CuSO4 (P-1) / r2SCAN shifted to the HSE06 gap / optical absorption edge at 1 μm⁻¹ (direct transitions only) 4.04 eV / calculated E_onset − Eg 0.18 eV / optical absorption edge at 10 μm⁻¹ (direct transitions only) 4.11 eV / linear absorption coefficient (direct transitions, 589 nm) 0.00 per μm / ideal solar cell efficiency η (thickness L = 0.5 μm, direct absorption) 0.0 %
monoclinic Tl3Ac2PuS6 (C2/m, no. 12) / r2SCAN+rVV10 shifted to the HSE06 gap / optical absorption edge at 1 μm⁻¹ (direct transitions only) 3.82 eV / calculated E_onset − Eg 0.85 eV / optical absorption edge at 10 μm⁻¹ (direct transitions only) 4.20 eV / linear absorption coefficient (direct transitions, 589 nm) 0.00 per μm / ideal solar cell efficiency η (thickness L = 0.5 μm, direct absorption) 1.2 %
orthorhombic MgPoO3 (Pnma, no. 62) / r2SCAN shifted to the HSE06 gap / optical absorption edge at 1 μm⁻¹ (direct transitions only) 4.30 eV / calculated E_onset − Eg 0.08 eV / optical absorption edge at 10 μm⁻¹ (direct transitions only) 4.56 eV / linear absorption coefficient (direct transitions, 589 nm) 0.00 per μm / ideal solar cell efficiency η (thickness L = 0.5 μm, direct absorption) 0.0 %
rhombohedral Rb2AmTe3O12 (R-3m, no. 166) / r2SCAN shifted to the HSE06 gap / optical absorption edge at 1 μm⁻¹ (direct transitions only) 3.26 eV / calculated E_onset − Eg 0.07 eV / optical absorption edge at 10 μm⁻¹ (direct transitions only) 4.51 eV / linear absorption coefficient (direct transitions, 589 nm) 0.00 per μm / ideal solar cell efficiency η (thickness L = 0.5 μm, direct absorption) 2.2 %
monoclinic LiCuF4 (C2/m, no. 12) / r2SCAN shifted to the HSE06 gap / optical absorption edge at 1 μm⁻¹ (direct transitions only) 3.51 eV / calculated E_onset − Eg 0.25 eV / optical absorption edge at 10 μm⁻¹ (direct transitions only) 4.03 eV / linear absorption coefficient (direct transitions, 589 nm) 0.00 per μm / ideal solar cell efficiency η (thickness L = 0.5 μm, direct absorption) 1.1 %
monoclinic Li2Ti6O13 (C2/m, no. 12) / r2SCAN shifted to the HSE06 gap / optical absorption edge at 1 μm⁻¹ (direct transitions only) 4.63 eV / calculated E_onset − Eg 0.01 eV / optical absorption edge at 10 μm⁻¹ (direct transitions only) 4.76 eV / linear absorption coefficient (direct transitions, 589 nm) 0.00 per μm / ideal solar cell efficiency η (thickness L = 0.5 μm, direct absorption) 0.0 %
monoclinic Na2Co(NO3)4 (P21/c, no. 14) / r2SCAN+U shifted to the HSE06 gap / optical absorption edge at 1 μm⁻¹ (direct transitions only) 5.29 eV / calculated E_onset − Eg 0.22 eV / optical absorption edge at 10 μm⁻¹ (direct transitions only) 5.51 eV / linear absorption coefficient (direct transitions, 589 nm) 0.00 per μm / ideal solar cell efficiency η (thickness L = 0.5 μm, direct absorption) 0.0 %
trigonal BaMgZn2Br8 (P-3, no. 147) / r2SCAN+rVV10 shifted to the HSE06 gap / optical absorption edge at 1 μm⁻¹ (direct transitions only) 4.91 eV / calculated E_onset − Eg 0.05 eV / optical absorption edge at 10 μm⁻¹ (direct transitions only) 5.61 eV / linear absorption coefficient (direct transitions, 589 nm) 0.00 per μm / ideal solar cell efficiency η (thickness L = 0.5 μm, direct absorption) 0.0 %
triclinic C8H4Cl12CuN6 (P-1, no. 2) / r2SCAN+rVV10 shifted to the HSE06 gap / optical absorption edge at 1 μm⁻¹ (direct transitions only) 4.06 eV / calculated E_onset − Eg 0.22 eV / optical absorption edge at 10 μm⁻¹ (direct transitions only) 4.85 eV / linear absorption coefficient (direct transitions, 589 nm) 0.00 per μm / ideal solar cell efficiency η (thickness L = 0.5 μm, direct absorption) 0.0 %
monoclinic Tl2GeCl4F2 (C2/m, no. 12) / r2SCAN+rVV10 shifted to the HSE06 gap / optical absorption edge at 1 μm⁻¹ (direct transitions only) 4.70 eV / calculated E_onset − Eg 0.57 eV / optical absorption edge at 10 μm⁻¹ (direct transitions only) 4.79 eV / linear absorption coefficient (direct transitions, 589 nm) 0.00 per μm / ideal solar cell efficiency η (thickness L = 0.5 μm, direct absorption) 0.0 %
monoclinic CuRhF5 (C2/c, no. 15) / r2SCAN+rVV10 shifted to the HSE06 gap / optical absorption edge at 1 μm⁻¹ (direct transitions only) 3.45 eV / calculated E_onset − Eg 0.10 eV / optical absorption edge at 10 μm⁻¹ (direct transitions only) 3.83 eV / linear absorption coefficient (direct transitions, 589 nm) 0.00 per μm / ideal solar cell efficiency η (thickness L = 0.5 μm, direct absorption) 1.5 %
rhombohedral RbAuF6 (R-3, no. 148) / r2SCAN shifted to the HSE06 gap / optical absorption edge at 1 μm⁻¹ (direct transitions only) 4.61 eV / calculated E_onset − Eg 0.09 eV / optical absorption edge at 10 μm⁻¹ (direct transitions only) 5.82 eV / linear absorption coefficient (direct transitions, 589 nm) 0.00 per μm / ideal solar cell efficiency η (thickness L = 0.5 μm, direct absorption) 0.0 %
rhombohedral Tl2Hf(BO3)2 (R-3m, no. 166) / r2SCAN+rVV10 shifted to the HSE06 gap / optical absorption edge at 1 μm⁻¹ (direct transitions only) 4.82 eV / calculated E_onset − Eg 0.03 eV / optical absorption edge at 10 μm⁻¹ (direct transitions only) 4.85 eV / linear absorption coefficient (direct transitions, 589 nm) 0.00 per μm / ideal solar cell efficiency η (thickness L = 0.5 μm, direct absorption) 0.0 %
KCoZnH6 (P312) / r2SCAN shifted to the HSE06 gap / optical absorption edge at 1 μm⁻¹ (direct transitions only) 4.24 eV / calculated E_onset − Eg 1.01 eV / optical absorption edge at 10 μm⁻¹ (direct transitions only) 5.73 eV / linear absorption coefficient (direct transitions, 589 nm) 0.00 per μm / ideal solar cell efficiency η (thickness L = 0.5 μm, direct absorption) 0.0 %
triclinic C17H16N2 (P-1, no. 2) / r2SCAN+rVV10 shifted to the HSE06 gap / optical absorption edge at 1 μm⁻¹ (direct transitions only) 3.65 eV / calculated E_onset − Eg 0.06 eV / optical absorption edge at 10 μm⁻¹ (direct transitions only) 3.84 eV / linear absorption coefficient (direct transitions, 589 nm) 0.00 per μm / ideal solar cell efficiency η (thickness L = 0.5 μm, direct absorption) 0.7 %
tetragonal K2Na4Co2O5 (P42/mnm, no. 136) / r2SCAN+U shifted to the HSE06 gap / optical absorption edge at 1 μm⁻¹ (direct transitions only) 3.51 eV / calculated E_onset − Eg 0.31 eV / optical absorption edge at 10 μm⁻¹ (direct transitions only) 4.32 eV / linear absorption coefficient (direct transitions, 589 nm) 0.00 per μm / ideal solar cell efficiency η (thickness L = 0.5 μm, direct absorption) 1.2 %
orthorhombic AlTaO4 (Pnc2, no. 30) / r2SCAN shifted to the HSE06 gap / optical absorption edge at 1 μm⁻¹ (direct transitions only) 5.58 eV / calculated E_onset − Eg 0.31 eV / optical absorption edge at 10 μm⁻¹ (direct transitions only) 5.69 eV / linear absorption coefficient (direct transitions, 589 nm) 0.00 per μm / ideal solar cell efficiency η (thickness L = 0.5 μm, direct absorption) 0.0 %
rhombohedral Fr3EuF6 (R-3m, no. 166) / r2SCAN shifted to the HSE06 gap / optical absorption edge at 1 μm⁻¹ (direct transitions only) 5.11 eV / calculated E_onset − Eg 0.02 eV / optical absorption edge at 10 μm⁻¹ (direct transitions only) 7.14 eV / linear absorption coefficient (direct transitions, 589 nm) 0.00 per μm / ideal solar cell efficiency η (thickness L = 0.5 μm, direct absorption) 0.0 %
monoclinic RbLiYCl5 (C2/c, no. 15) / r2SCAN+rVV10 shifted to the HSE06 gap / optical absorption edge at 1 μm⁻¹ (direct transitions only) 6.45 eV / calculated E_onset − Eg 0.21 eV / optical absorption edge at 10 μm⁻¹ (direct transitions only) 6.65 eV / linear absorption coefficient (direct transitions, 589 nm) 0.00 per μm / ideal solar cell efficiency η (thickness L = 0.5 μm, direct absorption) 0.0 %
trigonal Pb3Mg3(TeO6)(PO4)2 (P321, no. 150) / r2SCAN shifted to the HSE06 gap / optical absorption edge at 1 μm⁻¹ (direct transitions only) 5.29 eV / calculated E_onset − Eg 0.53 eV / optical absorption edge at 10 μm⁻¹ (direct transitions only) 5.74 eV / linear absorption coefficient (direct transitions, 589 nm) 0.00 per μm / ideal solar cell efficiency η (thickness L = 0.5 μm, direct absorption) 0.0 %
rhombohedral Ba4PbCl10 (R-3m, no. 166) / r2SCAN shifted to the HSE06 gap + SOC / optical absorption edge at 1 μm⁻¹ (direct transitions only) 4.70 eV / calculated E_onset − Eg 0.21 eV / optical absorption edge at 10 μm⁻¹ (direct transitions only) 4.71 eV / linear absorption coefficient (direct transitions, 589 nm) 0.00 per μm / ideal solar cell efficiency η (thickness L = 0.5 μm, direct absorption) 0.0 %
trigonal FrCaBiCl6 (P312, no. 149) / r2SCAN+rVV10 shifted to the HSE06 gap / optical absorption edge at 1 μm⁻¹ (direct transitions only) 5.14 eV / calculated E_onset − Eg 0.04 eV / optical absorption edge at 10 μm⁻¹ (direct transitions only) 5.21 eV / linear absorption coefficient (direct transitions, 589 nm) 0.00 per μm / ideal solar cell efficiency η (thickness L = 0.5 μm, direct absorption) 0.0 %
monoclinic K2Na2Sm4Nb2O13 (C2/c, no. 15) / r2SCAN shifted to the HSE06 gap (remark: 4f levels left out) / optical absorption edge at 1 μm⁻¹ (direct transitions only) 5.53 eV / calculated E_onset − Eg 0.01 eV / optical absorption edge at 10 μm⁻¹ (direct transitions only) 5.78 eV / linear absorption coefficient (direct transitions, 589 nm) 0.00 per μm / ideal solar cell efficiency η (thickness L = 0.5 μm, direct absorption) 0.0 %
orthorhombic NpO2(CO3) (Imm2, no. 44) / r2SCAN+rVV10 shifted to the HSE06 gap / optical absorption edge at 1 μm⁻¹ (direct transitions only) 5.16 eV / calculated E_onset − Eg 1.61 eV / optical absorption edge at 10 μm⁻¹ (direct transitions only) 5.32 eV / linear absorption coefficient (direct transitions, 589 nm) 0.00 per μm / ideal solar cell efficiency η (thickness L = 0.5 μm, direct absorption) 0.0 %